DFT-PBEsol predicts that nickel on the manganese site in MnAl (P4/mmm, No. 123) (25% Ni-doped) has a density of states within about 0.4 eV of the Fermi level of 0.785 states/eV per atom, a spin polarisation near the Fermi level of -60.17 %, a net spin moment of the cell of 4.832 μB and a largest spin moment on one atom of 1.659 μB. DFT-r2SCAN gives C substituting for Si in NiSi (Pmmn) (1 in 16) (remark: doubtful: a label or description may not fit the structure that was computed) a lattice constant a of 3.236 Å and a lattice constant b of 2.924 Å. DFT (LDA) gives the Hg₂SeTe(100) surface (Pmn2₁, No. 31) (4.5 Å thick layer) an ionization potential of 5.42 eV. PBEsol+DMFT gives SrRh₂SiGe (Cmme, No. 67) a largest lasting moment of a d shell in the paramagnet of 0.051 μB and a largest instantaneous moment of a d shell of 1.135 μB.